First-principles data

Cu2ZnSiS4 [Pmn21] by r2SCAN → r2SCAN high-frequency relative permittivity 6.65